Calculated properties

compound & space group & functional & result \\
\hline
tetragonal Cu1 Ta2 & No. 140 & PBEsol & elastic constant C33 332.6 GPa; elastic constant C44 102.2 GPa; Drude plasma energy (mean over directions) 3.505 eV; Drude plasma energy (in the basal plane) 3.453 eV; Drude plasma energy (along c) 3.606 eV; resistivity times mean free path, ρλ (mean over directions) 13.98 10⁻¹⁶ Ω m² \\
hexagonal Ru6 V1 W1 & No. 187 & PBEsol & elastic constant C33 581.8 GPa; elastic constant C44 157.9 GPa; Poisson's ratio (Hill average) 0.291; longitudinal speed of sound in a polycrystal 6.433 km/s; transverse speed of sound in a polycrystal 3.495 km/s; elastic Debye temperature 486.4 K \\
tetragonal Ba3 Hg1 N2 O1 & No. 123 & HSE06 & elastic constant C33 165.3 GPa; elastic constant C44 25.08 GPa; Poisson's ratio (Hill average) 0.281; longitudinal speed of sound in a polycrystal 3.902 km/s; transverse speed of sound in a polycrystal 2.154 km/s; elastic Debye temperature 251.1 K \\
NbPt4 & I4/m & PBEsol & elastic constant C33 387.7 GPa; elastic constant C44 136.7 GPa; Poisson's ratio (Hill average) 0.332; longitudinal speed of sound in a polycrystal 4.714 km/s; transverse speed of sound in a polycrystal 2.362 km/s; elastic Debye temperature 317.4 K \\